Calculated properties

compound	space group	case	functional	CBM depth below vacuum [eV]
ZrSe$_{2}$Cl$_{2}$	C2/m, No. 12	ultrathin sheet, number of layers: 2	rev-vdW-DF2	4.8